Calculations on Mo_Nb (6-fold site) in tetragonal Nb3B2 (P4/mbm) (1 in 18) with LDA (remark: doubtful: it includes the strain energy of another functional's geometry) yield a ΔE_sub of 0.36 eV.